DFT results

According to PBEsol, VPt4 (#87) has a formation energy per atom of -0.4 eV per atom.

According to r2SCAN, Nb2Co2SiGe (P21/m) (2 + 2 superlattice) has an atomic volume of 14 Å^3/atom.

At the r2SCAN+rVV10 level, TiS (P63/mmc) shows a computed band gap of 0.0 eV.

At the PET-OMat-S (machine-learned potential) level, Hf2CoPd (Amm2) shows a Debye temperature from elastic constants of 224.6 K.